First-principles data

Compound; System; Method; Distance between the Mo and Cl atoms whose bond is broken in the reaction [angstrom]; Mayer bond order of the Mo–Cl bond broken in the reaction; Distance between the H and O atoms whose bond is broken in the reaction [angstrom]; Mayer bond order of the H–O bond broken in the reaction; r(Mo–O) for the bond made in the reaction [angstrom]; Molybdenum-oxygen bond order from Mayer analysis for the bond that the reaction forms
encounter complex in the gas-phase protolytic reaction of MoO(CH3O)Cl3 with CH3OH yielding MoO(CH3O)2Cl2 and HCl; singlet; ωB97X-D3(BJ); 2.35; 0.95; 0.97; 0.93; 2.46; 0.23